a-SiO2 with a surface OH coverage of 4.1 per nm², reaction O-[C5H13O2Si]* + HfI4 → O-HfI3* + [C5H13O2Si]I at a full inhibitor layer of trimethoxy(propyl)silane (bound by Si(nPr)(OMe)3 + H* → SiC5H13O2* + CH4O; 2.8 per nm²), 1.45 nm² cell / r2SCAN+rVV10 (remark: an unconfirmed saddle; one patch of a glass that a learned potential made; the slab has a lower form) / Bader charge of the reacting O atom at the transition state -1.56 e / Bader charge of the reacting Si atom at the transition state 3.14 e / Bader charge of the reacting Hf atom at the transition state 2.27 e / Bader charge of the reacting I atom at the transition state -0.56 e